Simulation summary

Formula, Case, Theory, Remark, Molar sublimation enthalpy Δ_subH_m(298 K) [kJ/mol]
sublimation 1/2 Au2(C10H17N2)2(s) → AuC10H17N2(g) (C10H17N2 has SMILES CC1(C)CC2CC(C)(C)[N-]C2=N1), "molecular crystal, orthorhombic, Pbca, Z = 4", rev-vdW-DF2, this method missed its lab check on differences between like compounds; this functional's sublimation energies depend on the pseudopotentials, 342.7